Calculated properties

| Crystal | System | Method | Remark | Result |
|---|---|---|---|---|
| amorphous InGaZnO4 (6.9 OH/nm²) | etch step HBr(g) → Br (on 1 Ga) + H (on 1 O) (HBr splitting its H-Br bond, starting over Zn and O), 1.16 nm^2 surface supercell | rev-vdW-DF2//r²SCAN+rVV10 | not checked against measurements; one patch of a glass that a learned potential made; other bonds change too; the surface is metastable, as it has a lower form | ΔE of the same dissociation (separated reactants → most stable product found, not necessarily bonded as written) -1.74 eV |
| hydroxylated alpha-phase Al2O3 (0001) with 15.3 × 10¹⁴ bridging OH groups per cm² | O atom (bonded to W) of intact adsorbed WOF4, adsorbed at a surface density of 0.73 × 10¹⁴ per cm² | r²SCAN on r²SCAN+rVV10 geometries | - | Bader effective charge of oxygen in the ground state -0.77 e |
| clean Ru(0001) surface | reaction Ru(tmm)(CO)3 → Ru(tmm)(CO)2* + CO* (Ru(tmm)(CO)3 = tricarbonyl(trimethylenemethane)ruthenium) at a full inhibitor layer of pivalic acid (bound by tBuCOOH → C5H9O2* + ½ H2; 3.8 per nm²), less one molecule per cell,, simulation cell cross-section 1.57 nm² | optB88-vdW//r²SCAN+rVV10 | not checked against measurements; the inhibitors move aside, over an unknown barrier; the top may be a constrained point on the way into the layer | ETS relative to the separated reactants -0.03 eV; ΔETS = ETS(with inhibitor) − ETS(without inhibitor), best site on each surface 3.12 eV |
| a-InGaZnO (In:Ga:Zn = 1:1:2) | O atom (bonded to 1 Ga and 2 Zn; 3.81 Å from the defect) at interstitial H (charge +1; as a hydroxyl; nearest metals Ga at 2.4 Å, Zn at 2.6 Å, Zn at 2.8 Å, Ga at 2.8 Å and In at 3.0 Å) | DFT (r2SCAN) | not checked against measurements; a learned potential made the glass; without the cell's charged background, about 0.2 eV higher per unit of positive charge; with the core hole its sign may differ | initial-state O 1s binding energy relative to the average for oxygen in the defect-free film -0.07 eV; O 1s binding energy shift in the initial-state approximation, relative to the same atom without the defect 0.01 eV |